Computed values

* the reaction Ru(EtCp)2* → Ru(cyclo[C(CHCH3)CHCHCHCH])(EtCp)* + H* on Ru(0001) precovered with 3.8 NH per nm², 1.59 nm² cell: RPBE//rev-vdW-DF2 (remark: any barrier to entering the layer is left out) transition-state energy relative to the gas-phase reactant 2.04 eV
* elementary step SiHCl3* + * → SiCl3* + H* on C54-TiSi2(111) with Si termination: optB88-vdW//rev-vdW-DF2 (remark: the same calculation in rev-vdW-DF2 missed its lab check; an earlier saddle may be higher; only an estimate, as no saddle converged) transition-state energy relative to the gas-phase reactant -0.43 eV
* reaction MoCp(CO)2(NO)* → MoCp(CO)(NO)* + CO* on Mo(110) precovered with 11.4 O per nm², cell cross-section 1.75 nm^2: RPBE//rev-vdW-DF2 (remark: the layer has a lower arrangement that the search missed; the barrier may be too high, as the path starts above the reactants' lowest state; the layer rearranges into a higher form than its reference, and a lower one may exist) transition-state energy relative to the gas-phase reactant 1.19 eV
* elementary step HCOOH* → HCO* + OH* over Rh(111) in the presence of 6.0 preadsorbed CO species per nm², cell cross-section 1.01 nm^2: r2SCAN+rVV10//rev-vdW-DF2 (remark: the same calculation in rev-vdW-DF2 missed its lab check on clean surfaces' barriers; the barrier may be too high, as the path starts above the reactants' lowest state; any barrier to entering the layer is left out; the slab's lower magnetic state isn't used) transition-state energy relative to the gas-phase reactant -0.51 eV
* reaction HF* → F* + H* on Si-terminated tetragonal MoSi2(112) precovered with 14.5 F per nm², cell cross-section 1.24 nm^2: RPBE//rev-vdW-DF2 (remark: the layer has a lower arrangement that the search missed; the surface itself rearranges; the layer rearranges into a higher form than its reference, and a lower one may exist; may include a further rebuilding of the surface) transition-state energy relative to the gas-phase reactant 1.24 eV, TS energy shift, covered minus clean surface, gas-referenced 0.84 eV
* reaction Ru(tmm)(CO)3* → Ru(CO)3* + tmm* on Ru/Si-terminated CsCl-type RuSi(110), tmm: trimethylenemethane: RPBE//rev-vdW-DF2 (remark: the saddle is mainly another motion than the bond's breaking) transition-state energy relative to the gas-phase reactant 2.67 eV
* *SiBr3CH3 → *SiBr2CH3 + *Br on Mo3Si(110) (Si-terminated): rev-vdW-DF2 (remark: this method missed its lab check; DFT didn't follow the whole path) transition-state energy relative to the gas-phase reactant -0.47 eV
* the reaction Al(C2H5)3* → Al(C2H5)2* + C2H5* on Al-terminated θ-CuAl2(001) precovered with 2.2 acac per nm², 1.83 nm² cell, acac: acetylacetonate: rev-vdW-DF2 (remark: this method missed its lab check on clean surfaces' barriers; the layer has a lower arrangement that the search missed; the surface itself rearranges; the layer rearranges into a higher form than its reference, and a lower one may exist; only an estimate, as no saddle converged) transition-state energy relative to the gas-phase reactant -0.31 eV
* Al(CH2CHCH2)I2* dissociation to Al(CH2CHCH2)I* + I* on the NiAl(110) surface exposing both Al and Ni: r2SCAN+rVV10//rev-vdW-DF2 (remark: the same calculation in rev-vdW-DF2 missed its lab check) transition-state energy relative to the gas-phase reactant -2.38 eV
* *SiF3CH3 → *SiF2CH3 + *F on CoSi2(111) (Si-terminated): RPBE//rev-vdW-DF2 transition-state energy relative to the gas-phase reactant 1.54 eV
* the reaction CH3CH(CH3)OH* → CH3CH(CH3)O* + H* on Ir(111) precovered with 11.6 F per nm², 1.03 nm² cell: rev-vdW-DF2 (remark: this method missed its lab check on clean surfaces' barriers; any barrier to entering the layer is left out) transition-state energy relative to the gas-phase reactant -0.89 eV
* the reaction SiF3I* → SiF2I* + F* on Si-terminated tetragonal WSi2(112): RPBE//rev-vdW-DF2 transition-state energy relative to the gas-phase reactant 1.34 eV